rev-vdW-DF2 gives atomic Br adsorbed on Si-terminated Mo3Si(110) a shortest bond from adsorbate Br to surface Si of 2.46 Å and a shortest bond from adsorbate Br to surface Mo of 2.79 Å. rev-vdW-DF2 gives atomic Br adsorbed on Si-terminated tetragonal MoSi2(112) a shortest bond from adsorbate Br to surface Si of 2.28 Å. rev-vdW-DF2 gives atomic bromine adsorbed on the silicon-terminated (111) surface of C54-phase TiSi2 precovered with 8.8 silicon atoms per square nanometer (surface cell area 1.36 nm²) a shortest bond from adsorbate Br to surface Si of 2.26 Å. r²SCAN+rVV10 predicts that HBr adsorbed on clean Si(100)-(2×2), primitive cell, buckled dimers (coverage 0.85 per nm², reacted: split into Br (on Si) and H (on Si), 1 Br-H bond opened) has a shortest bond from adsorbate Br to surface Si of 2.25 Å and a shortest bond from adsorbate H to surface Si of 1.49 Å.